formula & space group & system & functional & result \\
\hline
Li$_4$SeO$_5$ & C2/c & conduction electrons & HSE06 + SOC & absolute Seebeck coefficient S(T = 900 K) at doping level N = 1e+18 cm⁻³ -599 μV/K; absolute Seebeck coefficient S(T = 900 K) at doping level N = 1e+19 cm⁻³ -402 μV/K; absolute Seebeck coefficient S(T = 900 K) at doping level N = 1e+20 cm⁻³ -212 μV/K; absolute Seebeck coefficient S(T = 900 K) at doping level N = 1e+21 cm⁻³ -68 μV/K \\
GeSiON$_2$ & Cm & - & r2SCAN & frequency of the highest polar LO mode 1135 cm-1 \\
HgCdTe$_2$ & I$\bar{4}$2d & - & r²SCAN+rVV10 & first-neighbor distance r(Cd–Te) 2.82 Å; first-neighbor distance r(Hg–Te) 2.83 Å \\
SrAl$_2$(P$_2$O$_7$)$_2$ & P$\bar{1}$ & - & r2SCAN & rms vibrational amplitude of Sr in the a direction at 298 K 0.162 Å; Sr rms displacement from equilibrium along b, ⟨u_b²⟩^(1/2), at 298 K 0.084 Å; square root of the c-axis mean-square displacement (MSD) of Sr at 298 K 0.105 Å; rms vibrational amplitude of Al in the a direction at 298 K 0.064 Å; Al rms displacement from equilibrium along b, ⟨u_b²⟩^(1/2), at 298 K 0.067 Å; square root of the c-axis mean-square displacement (MSD) of Al at 298 K 0.067 Å \\